r2SCAN+rVV10 predicts that Au2MoS4 [P-1] has a volumetric mass density of 7.11 g/cm^3, a formation energy ΔEcp relative to the most competing phases of 46 meV atom⁻¹ and an E_coh of 4.14 eV/atom.